DFT (PBEsol) predicts that hexagonal InYH$_{6}$O$_{6}$ [P-6] (remark: doubtful: the cell and its end members may not have kept one structure) has an YH$_{3}$O$_{3}$–InH$_{3}$O$_{3}$ mixing energy (P63/m endmembers as reference) of 20.31 meV/atom.
rev-vdW-DF2 gives a 2D sheet of hexagonal PbBr$_{2}$ [P6$_{3}$mc] (2 layers thick) an E$_{vac}$ − E$_{VBM}$ of 7.13 eV.
PBE+D3(BJ) gives a neutral Se antisite on the S site (SeS) in trigonal ordered In$_{0.25}$Ga$_{0.75}$Se$_{0.75}$S$_{0.25}$ [P3m1] (32-atom cell, μ$_{i}$ = μ$_{i}$(pure element)) an E$_{form}$ of 0.22 eV.
DFT (PBE) gives orthorhombic W$_{2}$TaTi [Cmm2] a bulk elastic modulus of 212 GPa.